First-principles data

WSiC2 [P3m1], +1% biaxial strain parallel to (0001) / LDA (remark: doubtful: the average over energy may be far from the value at the Fermi level itself, and can even change the other way) / density of electronic states g(E) within roughly 0.2 eV on either side of the Fermi level: 0.362 states/eV per atom
PbVSe3 [Pm-3m] / LDA+U (remark: not the ground state; doubtful) / maximum local spin moment: 1.900 Bohr magnetons
Zn3Sb2 [Pn-3m] / PBEsol (remark: doubtful) / density of electronic states g(E) within roughly 0.2 eV on either side of the Fermi level: 0.250 states/eV per atom
Ti5MoN6 [C2/m], -2.4% uniaxial strain along [001] / WC / density of electronic states g(E) within roughly 0.4 eV on either side of the Fermi level: 0.438 states/eV per atom
CdSe [Fm-3m] / r2SCAN / theoretical bandgap energy: 0.00 eV [experiment: CdSe (P63mc): band gap 1.7 eV (bulk)]
Ru3Co [Imm2], +3% strain along [010], no Poisson relaxation / LDA / magnetic moment per atom: 0.00 μ_B/atom
LaB2 [I4/mmm], on the lattice of LaC2 / PET-OMat-S (machine-learned potential) (remark: without LO-TO splitting) / ω_max(Γ): 1168 cm-1
In2Al3NAs4 [Cm] / PBE+D3(BJ) / ΔEf: -0.29 eV atom⁻¹